Formula; Symmetry; Case; Functional; Result
TaHfN₂; P-3m1, #164; -; OFR2; "DOS within ~0.2 eV of EF 0.411 states/eV per atom; ⟨vF⟩ 4.849 10⁵ m/s"
SnSeTe; C2/m, #12; -; optB86b-vdW; DOS within ~0.2 eV of EF 0.443 states/eV per atom
AuNi₂PtSc₄; R-3m, #166; (11-20)-oriented surface, 6.8 Å thick film; HSE; DOS within ~0.2 eV of EF 0.480 states/eV per atom
CuPd₃; P6₃/mmc, #194; -; GGA-PBEsol; DOS within ~0.2 eV of EF 1.139 states/eV per atom
Sn₂In₂Ag₅; P-1, #2; (010)-oriented surface, 15.2 Å thick film; GGA-PBEsol; DOS within ~0.2 eV of EF 0.325 states/eV per atom
AuMgBa₂; -; (110) slab, thickness ≈ 8 Å, indices referred to the ordered cell, Ni substituted for the outermost Au; GGA-PBEsol; DOS within ~0.2 eV of EF 1.078 states/eV per atom
NiPtTa₄; -; (101) slab, t ≈ 8 Å, outermost Ni atoms replaced with Cu; GGA-PBEsol; DOS within ~0.2 eV of EF 1.056 states/eV per atom
CrU₂N₃; Immm, #71; (010)-oriented surface, 3.7 Å thick film; GGA-PBEsol; "DOS within ~0.2 eV of EF 1.168 states/eV per atom; spin polarization near the Fermi level 85.20 %"